Simulation summary

YMg4Cu2 in P42/mnm by r2SCAN meta-GGA -> plasma energy ħω_p 4.91 eV, square root of the mean-square Fermi velocity 5.77 ×10⁵ m/s, ρ0λ product 12.8 ×10⁻¹⁶ Ω m², lowest free-carrier plasma energy 4.75 eV, highest plasma frequency ωp in any direction 5.23 eV, product of resistivity and electron mean free path along the most favourable axis 11.4 ×10⁻¹⁶ Ω m²
Sr3AsN in Imma by r2SCAN+rVV10 -> first-neighbor distance r(Sr–N) 2.56 angstrom, first-neighbor distance r(Sr–As) 3.15 angstrom
Rb3OsCl8 in P63mc, no. 186 by r2SCAN+rVV10 -> Vzz at the Rb nucleus -5.77 ×10²¹ V/m², Rb quadrupolar asymmetry parameter ηQ 0.06, magnitude of e²qQ/h at the Rb site 18.6 MHz, highest Rb NQR frequency 9.32 MHz
C7H5AlCl2O2 in P-1, no. 2 by r2SCAN+rVV10 -> second-order elastic constant C24 2.8 GPa, second-order elastic constant C25 -0.4 GPa, second-order elastic constant C26 -3.9 GPa, second-order elastic constant C34 -0.3 GPa, second-order elastic constant C35 -0.1 GPa, second-order elastic constant C36 -1.0 GPa
ScTiCo2 in P4/mmm, no. 123 by r2SCAN meta-GGA -> magnetisation μ0M 0.22 T, spin polarization at EF 64 %
Mo2O2(PO4)(P2O7) in P-1, no. 2 by r2SCAN+U -> Pugh's ductility index (B/G) 1.64, longitudinal wave velocity 4.99 km/s, shear wave velocity 2.89 km/s, average sound velocity 3.21 km/s, Debye temperature 392 K, minimum lattice thermal conductivity 1.0 W/(m K)
SrAgIn4 in Cmcm, no. 63 by r2SCAN meta-GGA -> reflectivity at 450 nm 69 %, reflectivity at 550 nm 72 %, reflectivity at 633 nm 74 %, reflectivity at 650 nm 74 %
NbSi in Pnma, no. 62 by r2SCAN meta-GGA -> ρλ along the worst axis 15.4 ×10⁻¹⁶ Ω m²